{"compound": "NiHfS3", "space_group": "P21/m", "method": "r²SCAN+rVV10", "net spin moment [μB per atom]": 0.0}
{"compound": "Pb2S", "space_group": "Pmmn", "method": "r²SCAN+rVV10", "net spin moment [μB per atom]": 0.0}